G0W0@ωB97X-D3(BJ)//ωB97X-D3(BJ) gives gaseous NO2 (name: nitrogen dioxide) (remark: not checked against measurements) an ionisation energy of occupied level 13, counted from the highest, degenerate levels grouped of 34.1 eV, an ionisation energy of occupied level 14, counted from the highest, degenerate levels grouped of 35.0 eV and an ionisation energy of occupied level 15, counted from the highest, degenerate levels grouped of 39.3 eV. G0W0@ωB97X-D3(BJ)//ωB97X-D3(BJ) predicts that gaseous Zr(OMe)4(OMe2) (name: (dimethyl ether)tetramethoxozirconium) (remark: not checked against measurements) has an ionisation energy of occupied level 13, counted from the highest, degenerate levels grouped of 15.0 eV, an ionisation energy of occupied level 14, counted from the highest, degenerate levels grouped of 15.1 eV, an ionisation energy of occupied level 15, counted from the highest, degenerate levels grouped of 16.7 eV, an ionisation energy of occupied level 16, counted from the highest, degenerate levels grouped of 16.9 eV, an ionisation energy of occupied level 17, counted from the highest, degenerate levels grouped of 21.3 eV and an ionisation energy of occupied level 18, counted from the highest, degenerate levels grouped of 21.7 eV. G0W0@ωB97X-D3(BJ)//ωB97X-D3(BJ) predicts that gaseous AsH(NHMe)2 (name: bis(methylamino)arsine) (remark: not checked against measurements) has an ionisation energy of occupied level 13, counted from the highest, degenerate levels grouped of 21.7 eV, an ionisation energy of occupied level 14, counted from the highest, degenerate levels grouped of 22.1 eV, an ionisation energy of occupied level 15, counted from the highest, degenerate levels grouped of 26.9 eV and an ionisation energy of occupied level 16, counted from the highest, degenerate levels grouped of 27.6 eV. G0W0@ωB97X-D3(BJ)//ωB97X-D3(BJ) gives gaseous BCl2(NC4H8) (name: dichloro(pyrrolidino)borane) an ionisation energy of occupied level 13, counted from the highest, degenerate levels grouped of 15.9 eV, an ionisation energy of occupied level 14, counted from the highest, degenerate levels grouped of 17.2 eV, an ionisation energy of occupied level 15, counted from the highest, degenerate levels grouped of 18.0 eV and an ionisation energy of occupied level 16, counted from the highest, degenerate levels grouped of 19.9 eV. G0W0@ωB97X-D3(BJ)//ωB97X-D3(BJ) predicts that gaseous SnH2Et (name: ethyldihydridotin) (remark: not checked against measurements) has an ionisation energy of occupied level 13, counted from the highest, degenerate levels grouped of 24.2 eV. G0W0@ωB97X-D3(BJ)//ωB97X-D3(BJ) predicts that gaseous WMe5 (name: pentamethyltungsten) (remark: not checked against measurements) has an ionisation energy of occupied level 13, counted from the highest, degenerate levels grouped of 22.1 eV. G0W0@ωB97X-D3(BJ)//ωB97X-D3(BJ) gives gaseous IrOF2 (name: difluorooxoiridium) (remark: not checked against measurements) an ionisation energy of occupied level 13, counted from the highest, degenerate levels grouped of 18.0 eV, an ionisation energy of occupied level 14, counted from the highest, degenerate levels grouped of 30.7 eV, an ionisation energy of occupied level 15, counted from the highest, degenerate levels grouped of 31.6 eV and an ionisation energy of occupied level 16, counted from the highest, degenerate levels grouped of 36.7 eV. G0W0@ωB97X-D3(BJ)//ωB97X-D3(BJ) gives gaseous Fe(C2H4)(CO)3 (name: tricarbonyl(ethylene)iron) (remark: not checked against measurements; a ground state's spin is unsure) an ionisation energy of occupied level 13, counted from the highest, degenerate levels grouped of 14.7 eV, an ionisation energy of occupied level 14, counted from the highest, degenerate levels grouped of 15.1 eV, an ionisation energy of occupied level 15, counted from the highest, degenerate levels grouped of 15.1 eV, an ionisation energy of occupied level 16, counted from the highest, degenerate levels grouped of 15.5 eV, an ionisation energy of occupied level 17, counted from the highest, degenerate levels grouped of 15.5 eV and an ionisation energy of occupied level 18, counted from the highest, degenerate levels grouped of 15.8 eV. G0W0@ωB97X-D3(BJ)//ωB97X-D3(BJ) predicts that gaseous Se(OEt)2 (name: diethoxoselenium) (remark: not checked against measurements) has an ionisation energy of occupied level 13, counted from the highest, degenerate levels grouped of 20.5 eV, an ionisation energy of occupied level 14, counted from the highest, degenerate levels grouped of 21.7 eV, an ionisation energy of occupied level 15, counted from the highest, degenerate levels grouped of 24.2 eV, an ionisation energy of occupied level 16, counted from the highest, degenerate levels grouped of 24.6 eV, an ionisation energy of occupied level 17, counted from the highest, degenerate levels grouped of 30.8 eV and an ionisation energy of occupied level 18, counted from the highest, degenerate levels grouped of 31.7 eV. G0W0@ωB97X-D3(BJ)//ωB97X-D3(BJ) predicts that gaseous Ru(C2H4)(CO)2 (name: dicarbonyl(ethylene)ruthenium) (remark: not checked against measurements) has an ionisation energy of occupied level 13, counted from the highest, degenerate levels grouped of 24.1 eV and an ionisation energy of occupied level 14, counted from the highest, degenerate levels grouped of 34.2 eV. G0W0@ωB97X-D3(BJ)//ωB97X-D3(BJ) gives gaseous SnMeF2 (name: difluoro(methyl)tin) (remark: not checked against measurements) an ionisation energy of occupied level 13, counted from the highest, degenerate levels grouped of 34.9 eV. G0W0@ωB97X-D3(BJ)//ωB97X-D3(BJ) gives gaseous Y(EtCp) (name: (ethylcyclopentadienyl)yttrium) (remark: not checked against measurements; a ground state's spin is unsure) an ionisation energy of occupied level 13, counted from the highest, degenerate levels grouped of 17.8 eV, an ionisation energy of occupied level 14, counted from the highest, degenerate levels grouped of 18.2 eV, an ionisation energy of occupied level 15, counted from the highest, degenerate levels grouped of 20.5 eV, an ionisation energy of occupied level 16, counted from the highest, degenerate levels grouped of 22.5 eV, an ionisation energy of occupied level 17, counted from the highest, degenerate levels grouped of 24.8 eV and an ionisation energy of occupied level 18, counted from the highest, degenerate levels grouped of 27.0 eV. G0W0@ωB97X-D3(BJ)//ωB97X-D3(BJ) predicts that gaseous MoO2(NMe2)2 (name: bis(dimethylamido)dioxomolybdenum) (remark: not checked against measurements) has an ionisation energy of occupied level 13, counted from the highest, degenerate levels grouped of 14.3 eV, an ionisation energy of occupied level 14, counted from the highest, degenerate levels grouped of 15.7 eV, an ionisation energy of occupied level 15, counted from the highest, degenerate levels grouped of 15.9 eV, an ionisation energy of occupied level 16, counted from the highest, degenerate levels grouped of 16.3 eV, an ionisation energy of occupied level 17, counted from the highest, degenerate levels grouped of 20.4 eV and an ionisation energy of occupied level 18, counted from the highest, degenerate levels grouped of 23.3 eV. G0W0@ωB97X-D3(BJ)//ωB97X-D3(BJ) gives gaseous HfCp2(OH)2 (name: bis(cyclopentadienyl)dihydroxohafnium) (remark: not checked against measurements) an ionisation energy of occupied level 13, counted from the highest, degenerate levels grouped of 22.6 eV, an ionisation energy of occupied level 14, counted from the highest, degenerate levels grouped of 27.1 eV and an ionisation energy of occupied level 15, counted from the highest, degenerate levels grouped of 28.9 eV. G0W0@ωB97X-D3(BJ)//ωB97X-D3(BJ) predicts that gaseous Fe(O2CH)2 (name: bis(formato)iron) (remark: not checked against measurements) has an ionisation energy of occupied level 13, counted from the highest, degenerate levels grouped of 15.8 eV, an ionisation energy of occupied level 14, counted from the highest, degenerate levels grouped of 16.0 eV, an ionisation energy of occupied level 15, counted from the highest, degenerate levels grouped of 16.6 eV, an ionisation energy of occupied level 16, counted from the highest, degenerate levels grouped of 17.0 eV, an ionisation energy of occupied level 17, counted from the highest, degenerate levels grouped of 17.4 eV and an ionisation energy of occupied level 18, counted from the highest, degenerate levels grouped of 17.7 eV. G0W0@ωB97X-D3(BJ)//ωB97X-D3(BJ) predicts that gaseous Se(NEt2)(OH) (name: (diethylamido)(hydroxo)selenium) has an ionisation energy of occupied level 13, counted from the highest, degenerate levels grouped of 16.7 eV and an ionisation energy of occupied level 14, counted from the highest, degenerate levels grouped of 18.9 eV. G0W0@ωB97X-D3(BJ)//ωB97X-D3(BJ) gives gaseous SnMe2(NH2) (name: amidodimethyltin) (remark: not checked against measurements) an ionisation energy of occupied level 13, counted from the highest, degenerate levels grouped of 22.1 eV and an ionisation energy of occupied level 14, counted from the highest, degenerate levels grouped of 25.7 eV. G0W0@ωB97X-D3(BJ)//ωB97X-D3(BJ) predicts that gaseous SnMe(NMe2)2 (name: bis(dimethylamido)(methyl)tin) (remark: not checked against measurements) has an ionisation energy of occupied level 13, counted from the highest, degenerate levels grouped of 14.8 eV, an ionisation energy of occupied level 14, counted from the highest, degenerate levels grouped of 15.1 eV, an ionisation energy of occupied level 15, counted from the highest, degenerate levels grouped of 15.6 eV, an ionisation energy of occupied level 16, counted from the highest, degenerate levels grouped of 16.4 eV, an ionisation energy of occupied level 17, counted from the highest, degenerate levels grouped of 19.8 eV and an ionisation energy of occupied level 18, counted from the highest, degenerate levels grouped of 20.0 eV. G0W0@ωB97X-D3(BJ)//ωB97X-D3(BJ) gives gaseous Ta(NEt)I3 (name: (ethylimido)triiodotantalum) (remark: not checked against measurements) an ionisation energy of occupied level 13, counted from the highest, degenerate levels grouped of 20.9 eV, an ionisation energy of occupied level 14, counted from the highest, degenerate levels grouped of 23.0 eV and an ionisation energy of occupied level 15, counted from the highest, degenerate levels grouped of 26.6 eV. G0W0@ωB97X-D3(BJ)//ωB97X-D3(BJ) predicts that gaseous Ru(CO)(NH3) (name: ammine(carbonyl)ruthenium) (remark: not checked against measurements) has an ionisation energy of occupied level 13, counted from the highest, degenerate levels grouped of 32.4 eV. G0W0@ωB97X-D3(BJ)//ωB97X-D3(BJ) gives gaseous Fe(CO)4(CNMe) (name: tetracarbonyl(methyl isocyanide)iron) (remark: not checked against measurements) an ionisation energy of occupied level 13, counted from the highest, degenerate levels grouped of 19.3 eV, an ionisation energy of occupied level 14, counted from the highest, degenerate levels grouped of 25.5 eV, an ionisation energy of occupied level 15, counted from the highest, degenerate levels grouped of 30.5 eV and an ionisation energy of occupied level 16, counted from the highest, degenerate levels grouped of 34.2 eV. G0W0@ωB97X-D3(BJ)//ωB97X-D3(BJ) predicts that gaseous NiCl2(cod) (name: dichloro(1,5-cyclooctadiene)nickel) (remark: not checked against measurements) has an ionisation energy of occupied level 13, counted from the highest, degenerate levels grouped of 12.3 eV, an ionisation energy of occupied level 14, counted from the highest, degenerate levels grouped of 12.3 eV, an ionisation energy of occupied level 15, counted from the highest, degenerate levels grouped of 12.3 eV, an ionisation energy of occupied level 16, counted from the highest, degenerate levels grouped of 12.5 eV, an ionisation energy of occupied level 17, counted from the highest, degenerate levels grouped of 13.0 eV and an ionisation energy of occupied level 18, counted from the highest, degenerate levels grouped of 13.1 eV. G0W0@ωB97X-D3(BJ)//ωB97X-D3(BJ) gives gaseous Zn(NEtMe) (name: (ethylmethylamido)zinc) (remark: not checked against measurements) an ionisation energy of occupied level 13, counted from the highest, degenerate levels grouped of 16.8 eV, an ionisation energy of occupied level 14, counted from the highest, degenerate levels grouped of 16.9 eV, an ionisation energy of occupied level 15, counted from the highest, degenerate levels grouped of 19.3 eV, an ionisation energy of occupied level 16, counted from the highest, degenerate levels grouped of 21.2 eV, an ionisation energy of occupied level 17, counted from the highest, degenerate levels grouped of 23.9 eV and an ionisation energy of occupied level 18, counted from the highest, degenerate levels grouped of 26.9 eV. G0W0@ωB97X-D3(BJ)//ωB97X-D3(BJ) gives gaseous Si(iBu)F3 (name: trifluoro(isobutyl)silane) an ionisation energy of occupied level 13, counted from the highest, degenerate levels grouped of 16.6 eV, an ionisation energy of occupied level 14, counted from the highest, degenerate levels grouped of 17.2 eV, an ionisation energy of occupied level 15, counted from the highest, degenerate levels grouped of 18.1 eV, an ionisation energy of occupied level 16, counted from the highest, degenerate levels grouped of 19.5 eV and an ionisation energy of occupied level 17, counted from the highest, degenerate levels grouped of 19.9 eV.